[PBEsol] TaMo2 (I4/mmm): density = 12.89 g/cm³, mean distance to the nearest neighbour = 2.729 Å, lattice constant a = 3.169 Å, lattice constant c = 9.565 Å, mean distance from the Mo site to its 10 nearest neighbours = 2.824 Å